DFT results

Q: What does r2SCAN give for Sc$_{5}$GeS$_{4}$ in I4/m?
A: The formation energy from the elements is -1.9 eV per atom.